Calculated properties

Ti2AlN (space group P63/mmc), Na migration by the vacancy mechanism, on Al's site, paired with a vacancy of Al | PBEsol on r2SCAN geometries (remark: the same calculation in r2SCAN missed its lab check; diffusion in real samples may be far faster) | diffusion activation energy at the equilibrium vacancy concentration, bulk Al reference 3.93 eV
clean (001) face of HfO2 in the monoclinic phase, surface Hf atom (bonded to 4 O, and to O of the adsorbate; 0.7 Å below the adsorbate-free surface's top heavy atom) beside intact adsorbed AlMe2(OiPr), coverage 0.95 per nm² | PBEsol ΔSCF on r2SCAN+rVV10 geometries (remark: its lab check passed, but had no case like this; the surface is metastable, as it has a lower form; its calibration, in a metal, may not carry over; at best metastable, as a reacted form is lower; a bond of the surface opens; less sure for a transition metal in a compound) | binding energy Eb of the hafnium 4f7/2 level with respect to the vacuum level of the surface without adsorbates (calibrated to one measured line) 21.78 eV